{"formula": "initially bare Cu(111), then modified (added H: 1.5 per nm²)", "case": "recoil ejection of CuH from the surface, kick along the outward normal to the group CuH as a whole with ligands that it shared with its neighbours, which has 9 Cu-Cu and 2 H-Cu bonds to the surface and whose Cu lies 0.96 Å below the highest atom, 0.66 nm² cell at 0 K, one trajectory after a recoil of 4.856 eV", "xc": "r²SCAN molecular dynamics", "Δr_max of the slab atoms as the ejected CuH comes clear [Å]": 0.19}
{"formula": "amorphous phase of In-Ga-Zn-O with 1:3:2 cation stoichiometry", "case": "O atom (bonded to 1 In and 2 Ga; 3.48 Å from the defect) at an O vacancy holding one H (charge +1; as H on metal; the missing O was bonded to 3 Ga; nearest metals Ga at 1.8 Å, Ga at 1.8 Å, Ga at 3.3 Å, Ga at 3.4 Å and Ga at 3.4 Å)", "xc": "r2SCAN meta-GGA", "remark": "such values missed their lab check; a learned potential made the glass", "nuclear quadrupole coupling constant C_Q of ¹⁷O [MHz]": 5.15, "asymmetry ηQ of the quadrupole coupling tensor": 0.81}